Simulation summary

Q: What does r2SCAN meta-GGA give for AlAu2Sn2 (Cmc21, #36)?
A: The mean Bader basin volume V_Bader of Au is 29.4 Å^3, the mean Bader basin volume V_Bader of Al is 9.8 Å^3 and the mean Bader basin volume V_Bader of Sn is 25.6 Å^3.

Task: estimate the r2SCAN meta-GGA result for Ca6Mg5Sn (Cmmm, #65).
Answer: mean Bader basin volume V_Bader of Ca 17.6 Å^3, mean Bader basin volume V_Bader of Mg 40.7 Å^3 and mean Bader basin volume V_Bader of Sn 55.2 Å^3

Q: What does r2SCAN meta-GGA give for ScRhAu2 (P4/mmm)?
A: The mean Bader basin volume V_Bader of Sc is 9.8 Å^3, the mean Bader basin volume V_Bader of Rh is 17.8 Å^3 and the mean Bader basin volume V_Bader of Au is 19.3 Å^3.

Task: estimate the r2SCAN meta-GGA result for Ag10BaSr (Pmmm, #47).
Answer: mean Bader basin volume V_Bader of Ba 27.0 Å^3, mean Bader basin volume V_Bader of Sr 20.3 Å^3 and mean Bader basin volume V_Bader of Ag 21.8 Å^3

Q: What does r2SCAN meta-GGA give for LaN2Ti (P4/nmm, #129)?
A: The mean Bader basin volume V_Bader of La is 21.2 Å^3, the mean Bader basin volume V_Bader of Ti is 7.9 Å^3 and the mean Bader basin volume V_Bader of N is 14.2 Å^3.

Task: estimate the r2SCAN meta-GGA result for Ga3Mg2Tc (R-3m, #166).
Answer: mean Bader basin volume V_Bader of Mg 6.5 Å^3, mean Bader basin volume V_Bader of Tc 25.3 Å^3 and mean Bader basin volume V_Bader of Ga 20.7 Å^3

Q: What does r2SCAN meta-GGA give for Ir2Zn (P-3m1, #164)?
A: The mean Bader basin volume V_Bader of Ir is 15.5 Å^3 and the mean Bader basin volume V_Bader of Zn is 10.9 Å^3.

Task: estimate the r2SCAN meta-GGA result for BaO8V2Zr (C2/m, #12).
Answer: mean Bader basin volume V_Bader of Ba 26.0 Å^3, mean Bader basin volume V_Bader of Zr 10.1 Å^3, mean Bader basin volume V_Bader of V 7.7 Å^3 and mean Bader basin volume V_Bader of O 17.6 Å^3

Q: What does r2SCAN+rVV10 give for C11H9Cl2NO6 (P-1, #2)?
A: The mean Bader basin volume V_Bader of C is 8.6 Å^3, the mean Bader basin volume V_Bader of H is 3.5 Å^3, the mean Bader basin volume V_Bader of O is 16.4 Å^3, the mean Bader basin volume V_Bader of N is 13.6 Å^3 and the mean Bader basin volume V_Bader of Cl is 26.8 Å^3.

Q: What does r2SCAN meta-GGA give for LaPd12 (I4/mmm)?
A: The mean Bader basin volume V_Bader of La is 20.3 Å^3 and the mean Bader basin volume V_Bader of Pd is 16.3 Å^3.

Task: estimate the r2SCAN+U result for KMnCmWO6 (P21).
Answer: mean Bader basin volume V_Bader of K 16.4 Å^3, mean Bader basin volume V_Bader of Mn 9.9 Å^3, average Bader volume of Cm 16.4 Å^3, mean Bader basin volume V_Bader of W 8.6 Å^3 and mean Bader basin volume V_Bader of O 12.9 Å^3

Q: What does r2SCAN+U give for MgMn5O24P6Ti (P1, #1)?
A: The mean Bader basin volume V_Bader of Mg is 4.9 Å^3, the mean Bader basin volume V_Bader of Mn is 9.9 Å^3, the mean Bader basin volume V_Bader of Ti is 7.2 Å^3, the mean Bader basin volume V_Bader of P is 2.8 Å^3 and the mean Bader basin volume V_Bader of O is 15.3 Å^3.